Simulation summary

3C-silicon carbide in F-43m, cubic, B_{Si}–C_{Si} complex, polytype 3C, defect charge 0, total spin 1/2, point group close to Cs by PBEsol on HSE06 geometries -> total boron spin population 0.03 electrons, total carbon spin population 0.89 electrons, total silicon spin population 0.08 electrons
hexagonal boron nitride, N_{B}–V_{B} complex, expt. lattice, Q = 0, spin state S = 1/2, point symmetry ≈ Cs by DFT-HSE06 -> total boron spin population 0.02 electrons, total nitrogen spin population 0.98 electrons